ZrGe in Pnma
functional: HSE06
remark: doubtful: the average over energy may be far from the value at the Fermi level itself, and can even change the other way
density of states within about 0.4 eV of the Fermi level: 0.227 states/eV per atom

CaMn3V4O12 in Im-3, Se substituting for O, 1 in 24
functional: HSE06
density of states within about 0.4 eV of the Fermi level: 0.041 states/eV per atom
spin polarisation near the Fermi level: 100 %
net spin moment of the cell: 38 μB
largest spin moment on one atom: 4.310 μB

SrAg3Ga in I4mm
functional: PBEsol
density of states within about 0.4 eV of the Fermi level: 0.455 states/eV per atom

AgPd12Y3 in P4/mmm, tetragonal, neutral V_Pd center (site 1 of 5), calculated in a cell of 32 atoms
functional: HSE06
density of states within about 0.4 eV of the Fermi level: 0.395 states/eV per atom